Computed values

| compound | space group | system | observed | method | remark | result |
|---|---|---|---|---|---|---|
| TaO$_{2}$Br | P4/mmm | - | - | revPBE | doubtful | reciprocal of the direction-averaged inverse hole effective mass 1.896 m_e |
| matlockite (PbFCl) | P4/nmm | at 4 GPa | - | PBEsol | - | reciprocal of the direction-averaged inverse hole effective mass 0.847 m_e |
| rutile (TiO$_{2}$) | - | - | TiO2 (anatase, I41/amd): hole mass 0.8 m_e | r2SCAN | - | reciprocal of the direction-averaged inverse hole effective mass 2.481 m_e |
| Cs2KInI6 | Fm-3m | +2.4% biaxial strain in the (001) plane | - | PBE | doubtful | reciprocal of the direction-averaged inverse hole effective mass 1.301 m_e |
| AuCl | - | free-standing 2D crystal, +0.5% biaxial strain in its plane | - | PBE+D3 | doubtful | reciprocal of the direction-averaged inverse hole effective mass 0.564 m_e |
| Sb$_{2}$SeTe$_{2}$ | - | free-standing 2D crystal, +1.5% uniaxial strain along a shortest lattice vector, other dimensions held | - | WC | - | reciprocal of the direction-averaged inverse hole effective mass 0.550 m_e |
| wolframite-type GaTaO$_{4}$ | - | - | - | LAK | doubtful | reciprocal of the direction-averaged inverse hole effective mass 2.125 m_e |
| Mo$_{2}$S$_{3}$Te | Imm2 | +1.6% uniaxial strain along [100] | - | PBE+D3(BJ) | - | reciprocal of the direction-averaged inverse hole effective mass 1.846 m_e; strain energy E$_{s}$ 2.594 meV atom⁻¹; σ$_{uniaxial}$ (tensile > 0) 2.792 GPa |